Calculated properties

Calculations on the (01-1) surface plane of BiB2AsO6 (P1) with DFT-r2SCAN yield a surface energy of 0.42 J/m².
Calculations on the (001) surface plane of CaY4GaS4 (I4/m) with RPBE yield an adsorption energy of N by RPBE of -0.77 eV.
With r2SCAN+U+rVV10, we obtain for Zn2Mo3O8 (P63mc) a magnetic moment of 0.00 μB per atom.
With DFT-r2SCAN, we obtain for Ca2Sc3RuSn2 (P4/mmm) a bulk modulus of 58 GPa.
With r2SCANh, we obtain for BaThAlP3 (Pnma) a computed least direct gap of 0.97 eV, a density of 5.47 g/cm³ and an energy above competing phases of 19 meV/atom.
With DD-r2SCANH with spin-orbit coupling, we obtain for Ba3LaH9 (P3m1) an excess of the least direct gap over the band gap by DD-r2SCANH of 0.05 eV.
With DFT-HSE06, we obtain for BaGeSiO5 (P21/c) a magnetic moment of 0.00 μB per atom.
Calculations on AsSe2 (C2) with optB86b-vdW yield a magnetic moment of 0.00 μB per atom.